Calculations on Zn on Al's site at the Al core of the 90° Shockley partial in AlAs (F-43m) (Burgers vector 1/6⟨112⟩, line along ⟨110⟩, glide plane (111), core structure: glide set, with the double-period reconstruction, one defect per 16.1 Å of line) with DFT (r2SCAN) yield a distance from Zn to its nearest atom (at the core, charge +1) of 2.37 Å, a Löwdin charge of Zn (at the core, charge +1) of 1.20 e, a distance of its best site from the core's centre (charge +1) of 3.4 Å and an excess Voronoi volume of its best site in the clean core (charge +1) of 6.2 %.
Calculations on Zn on Ga's site at the P core of the 30° Shockley partial in GaP (F-43m) (Burgers vector 1/6⟨112⟩, line along ⟨110⟩, glide plane (111), core structure: glide set, with its core atoms paired along the line, one defect per 15.4 Å of line) with DFT (r2SCAN) yield a distance from Zn to its nearest atom (at the core, charge -1) of 2.36 Å, a Löwdin charge of Zn (at the core, charge -1) of 1.27 e, a distance of its best site from the core's centre (charge -1) of 1.8 Å and an excess Voronoi volume of its best site in the clean core (charge -1) of 9.5 %.
With DFT (r2SCAN), we obtain for Zn_i in amorphous Si$_{2}$N$_{2}$O (for q = +2, averaged over cells with only the lowest-energy site of each counted) (remark: this method missed its lab check; a learned potential made the glass; the guest binds to a flaw of the glass in some cells) a distance from Zn to its nearest atom of 1.91 Å.
Calculations on interstitial Zn atom at the Ga-type core of a perfect 60-degree dislocation in cubic gallium arsenide (F-43m, No. 216) (Burgers vector 1/2⟨110⟩, line along ⟨110⟩, glide plane (111), core structure: glide set, with a 5/7 ring and a single period, one defect per 16.0 Å of line) with DFT (r2SCAN) yield a distance from Zn to its nearest atom (at the core, charge 0) of 2.35 Å, a Löwdin charge of Zn (at the core, charge 0) of 1.24 e, a distance of its best site from the core's centre (charge 0) of 1.0 Å and an excess Voronoi volume of its best site in the clean core (charge 0) of 0.6 %.